yttrium scandate [#148], neutral F interstitial defect, 40-atom cell by r2SCAN+rVV10 → M_tot per cell 1 μB, largest local magnetic moment (spin contribution) 0.696 μB
V2W [P-3m1] by HSEsol → DOS near E_F (about ±0.2 eV) 0.959 states/eV per atom, ⟨v_F⟩ 3.949 10⁵ m/s
BaSrTl4O4 [P2/m] by r2SCAN+D4 → hole conductivity effective mass (directional harmonic mean) 0.617 m_e
BaCo2B2(101) slab [#139], 13.7 Å film by HSE12 (remark: doubtful: it includes the strain energy of another functional's geometry) → γ_surf 1.75 J m⁻²
CaTiP2O8 [#12], neutral vacancy on the P sublattice, 36-atom cell by DD-r2SCANH → theoretical widest gap in the density of states around E_F 4.811 eV, theoretical HOMO-LUMO energy gap ΔE_HL 4.811 eV, M_tot per cell 1 μB, largest local magnetic moment (spin contribution) 0.340 μB
K3TeH [#221], Bi substitutional on Te, 1 in 8 by GGA-PBEsol (remark: doubtful: differences from other cells or methods may come from unequal k-meshes, smearings or other settings) → largest local magnetic moment (spin contribution) 0.589 μB
YCu6Ge2 [#123], neutral H interstitial defect, 36-atom cell, from the pure elements by DFT-LDA (remark: doubtful: it includes the strain energy of another functional's geometry) → formation enthalpy -0.26 eV
ordered Y2Sn0.5Si0.5S [#119] by DFT-LDA (remark: doubtful: it includes the strain energy of another functional's geometry) → formation energy per atom -1.48 eV atom⁻¹